Computed values

According to r2SCAN+SOC, neutral Va(Cu) in CaAuCuGe2 (I-4m2) (25-atom simulation cell) has a N(E) within ~0.4 eV of EF of 0.339 states/eV per atom.
According to DFT (LDA), the (11-20) Zn5S2SeTe2 surface (R3m) (slab thickness = 8.1 Å) has an IP of 5.6 eV.
According to DFT (LDA), Ag8P (I4/mmm) has a N(E) within ~0.4 eV of EF of 0.298 states/eV per atom.
According to DFT (LDA), the (010) Tl2Cu2HfSe4 surface (C2/m) (slab thickness = 7.7 Å) has an IP of 5.3 eV.
At the DFT-PBEsol level, Hg substituting for Zn (next to 8 Zn) in YScZn6 (P4/mmm) (1 in 24) shows a N(E) within ~0.4 eV of EF of 0.301 states/eV per atom.
According to DFT-PBEsol, neutral Va(Al) in Sr2Ga3Al (P-6m2) (24-atom simulation cell) has a N(E) within ~0.4 eV of EF of 0.516 states/eV per atom.
According to rVV10, Ga(Ti) in TiS3 (P21/m) (substituted fraction x = 1/8) (remark: doubtful) has a net μ_spin per cell of 0.340 Bohr magnetons and a highest spin magnetic moment among all atomic sites of 0.042 Bohr magnetons.
At the DFT-HSE06 level, a neutral vanadium-on-hafnium antisite defect in HfTi2VN4 (P4mm) (32-site supercell, all Δμ = 0 relative to the elemental phases) (remark: doubtful: it includes the strain energy of another functional's geometry) shows a formation enthalpy of -2.4 eV.
According to DFT-r2SCAN, AuCu2Ag4In2 (Cm) has a mean Ag–neighbor distance (12 nearest neighbors) of 2.888 Å and a mean Cu–neighbor distance (12 nearest neighbors) of 2.879 Å.
At the DFT-r2SCAN level, Au12AgZn3 (P4/mmm) shows a N(E) within ~0.4 eV of EF of 0.276 states/eV per atom.
At the r2SCAN+D3(BJ) level, neutral Va(N) in Ti3TaN (Pm-3m) (40-site supercell, all Δμ = 0 relative to the elemental phases) shows a formation enthalpy of 4.6 eV.
At the DFT-HSE06 level, Ru3Pt4NiAl4 (Cm) shows a N(E) within ~0.4 eV of EF of 0.492 states/eV per atom.
According to DFT-r2SCAN, the (10-10) Mg6ZnIn2 surface (P-62m) (slab thickness = 14.0 Å) has a surface formation energy of 0.7 J/m2.
According to DFT-r2SCAN, LiNbIrAl (F-43m) has a formation energy from the elements of -0.8 eV/atom.
According to DFT-PBEsol, the (110) Zr5Zn surface (P4/mmm) (slab thickness = 8.9 Å) has a surface formation energy of 1.7 J/m2.
At the N12-SX level, PdBiSe (P213) shows a theoretical Eg of 0.0 eV. Experimentally, PdBiSe (P213) has a band gap of 0 eV (a metal, no gap).
At the r2SCAN+rVV10 level, neutral Va(Sc) (12-fold site) in Y2Sc2O (P4/mmm) (30-atom simulation cell) shows a N(E) within ~0.4 eV of EF of 1.081 states/eV per atom.
At the DFT-PBEsol level, a neutral Ni vacancy in V2FeNiSn2 (I-42d) (24-atom cell) shows an avg. 1NN radial relaxation around the defect (+ outward, − inward) of -0.060 Å and a largest displacement of a host atom of 0.292 Å.
At the r2SCAN+rVV10 level, the (10-10) CsMnBr3 surface (P63/mmc) (slab thickness = 13.1 Å) (remark: not the ground state; doubtful: it includes the strain energy of another functional's geometry) shows a surface formation energy of 0.2 J/m2.
At the r2SCAN+rVV10 level, Ag substituting for Mg (site 2 of 2) in Mg2Zn3SSe4 (R3m) (1 in 8) shows an energy of substitution of 3.5 eV.
At the HISS level, the (001) Mg4Co surface (C2/c) (slab thickness = 7.8 Å) (remark: doubtful) shows an electron work function of 3.4 eV.
At the DFT-HSE06 level, CaMg2V2O8 (R3m) shows a ρ of 3.424 g/cm3, an average nearest-neighbor distance of 1.783 Å, a unit cell dimension a of 5.601 Å, a c-axis length of 17.06 Å, a mean Ca–neighbor distance (4 nearest neighbors) of 2.189 Å and a mean Mg–neighbor distance (4 nearest neighbors) of 2.146 Å.
According to rMS-RPBEl, the (010) NbW surface (Cmmm) (slab thickness = 11.3 Å) has a N(E) within ~0.2 eV of EF of 0.805 states/eV per atom.
According to DFT-HSE06, Cl substituting for N in Zr2InN (P63/mmc) (1 in 8) has a N(E) within ~0.4 eV of EF of 0.349 states/eV per atom.